formula; space group; method; density of states within about 0.2 eV of the Fermi level [states/eV per atom]
Rh3Cd2In; P4/mmm; MS0; 0.433